First-principles data

With ωB97M-V//ωB97X-D3(BJ), we obtain for the gas-phase abstraction Si(CH3)3(N(CH3)2) + Br → Si(CH3)3(N(CH2)(CH3)) + HBr a reaction enthalpy ΔHr (298 K) of 19.0 kJ mol⁻¹, a ΔGr at 1 bar and 100 °C of 6.3 kJ mol⁻¹, a ΔGr at 1 bar and 200 °C of 2.5 kJ mol⁻¹, a ΔGr at 1 bar and 300 °C of -1.4 kJ mol⁻¹ and a ΔGr at 1 bar and 400 °C of -5.4 kJ mol⁻¹. Calculations on the gas-phase protolysis MgCp2 + HCOOH → Mg(HCOO)Cp + CpH with r²SCAN-D4//ωB97X-D3(BJ) yield a reaction enthalpy ΔHr (298 K) of -60.9 kJ mol⁻¹. With PW6B95-D3(BJ)//ωB97X-D3(BJ), we obtain for the gas-phase ligand exchange GeH2Cl2 + SiH4 → GeH3Cl + SiH3Cl (remark: not checked against measurements) a reaction enthalpy ΔHr (298 K) of -15.9 kJ mol⁻¹. With r²SCAN-D4//ωB97X-D3(BJ), we obtain for the gas-phase protolysis Mo(CH2CHCH2)Cp(CO)2 + HN(CH3)2 → Mo(N(CH3)2)Cp(CO)2 + CH3CHCH2 (remark: the same calculation in ωB97M-V missed its lab check on transition metals' reaction enthalpies) a reaction enthalpy ΔHr (298 K) of 32.9 kJ mol⁻¹. With CCSD(T)//ωB97X-D3(BJ), we obtain for the exchange reaction SiHI2CH3(g) + Al(CH3)3(g) → SiI2(CH3)2(g) + AlH(CH3)2(g) (remark: not checked against measurements) a reaction enthalpy ΔHr (298 K) of -13.0 kJ mol⁻¹. With PBE0-D3(BJ)//ωB97X-D3(BJ), we obtain for the abstraction reaction Co(TMEDA)Cl2 + Cl -> Co(CH3N(CH3)CH2CHN(CH3)CH3)Cl2 + HCl (gas phase) (tmeda: tetramethylethylenediamine) (remark: the same calculation in ωB97M-V missed its lab check on transition metals' reaction enthalpies; spin-contaminated) a reaction enthalpy ΔHr (298 K) of -50.4 kJ mol⁻¹. With PW6B95-D3(BJ)//ωB97X-D3(BJ), we obtain for the insertion Ta(CH3)3Cl2(g) + GeH2(g) → Ta(GeH2Cl)(CH3)3Cl(g) (remark: the same calculation in ωB97M-V missed its lab check on transition metals' reaction enthalpies; the bond is only partly broken in the product) a reaction enthalpy ΔHr (298 K) of -116.8 kJ mol⁻¹. Calculations on the gas-phase reaction Ta(OH)Cl4 + H2O → Ta(OH)2Cl3 + HCl with PW6B95-D3(BJ)//ωB97X-D3(BJ) (remark: the same calculation in ωB97M-V missed its lab check on transition metals' reaction enthalpies) yield a reaction enthalpy ΔHr (298 K) of 0.6 kJ mol⁻¹. With PBE0-D3(BJ)//ωB97X-D3(BJ), we obtain for the gas-phase protolysis NiCp2 + HBr → NiCpBr + CpH (remark: the same calculation in ωB97M-V missed its lab check on transition metals' reaction enthalpies) a reaction enthalpy ΔHr (298 K) of -10.2 kJ mol⁻¹. With PW6B95-D3(BJ)//ωB97X-D3(BJ), we obtain for the gas-phase abstraction WOF4 + SiH3 → WOF3 + SiH3F (remark: the same calculation in ωB97M-V missed its lab check on transition metals' reaction enthalpies; strong spin-orbit coupling is left out) a reaction enthalpy ΔHr (298 K) of -89.8 kJ mol⁻¹. With r²SCAN-D4//ωB97X-D3(BJ), we obtain for the exchange reaction B(CH3)3(g) + GeH4(g) → BH(CH3)2(g) + GeH3CH3(g) (remark: not checked against measurements) a reaction enthalpy ΔHr (298 K) of 27.1 kJ mol⁻¹. Calculations on the gas-phase reaction MoH(O)2Cl + H2 → MoH2(O)2 + HCl with PBE0-D3(BJ)//ωB97X-D3(BJ) (remark: the same calculation in ωB97M-V missed its lab check on transition metals' reaction enthalpies) yield a reaction enthalpy ΔHr (298 K) of 139.3 kJ mol⁻¹. Calculations on the gas-phase reaction WOCl4 + CH3SH → WO(CH3S)Cl3 + HCl with r²SCAN-D4//ωB97X-D3(BJ) (remark: the same calculation in ωB97M-V missed its lab check on transition metals' reaction enthalpies) yield a reaction enthalpy ΔHr (298 K) of 9.3 kJ mol⁻¹. With CCSD(T)//ωB97X-D3(BJ), we obtain for the gas-phase reaction WH3F3 + H2 → WH4F2 + HF (remark: the same calculation in ωB97M-V missed its lab check on transition metals' reaction enthalpies) a reaction enthalpy ΔHr (298 K) of 108.3 kJ mol⁻¹. Calculations on the gas-phase reaction Ti(CH3)Cl3 + H2O2 → Ti(CH3)(OOH)Cl2 + HCl with PBE0-D3(BJ)//ωB97X-D3(BJ) (remark: the same calculation in ωB97M-V missed its lab check on transition metals' reaction enthalpies) yield a reaction enthalpy ΔHr (298 K) of 3.6 kJ mol⁻¹. Calculations on the exchange reaction SiH3OCH3(g) + AlH3(g) → SiH4(g) + AlH2(CH3O)(g) with CCSD(T)//ωB97X-D3(BJ) (remark: not checked against measurements) yield a reaction enthalpy ΔHr (298 K) of -54.7 kJ mol⁻¹.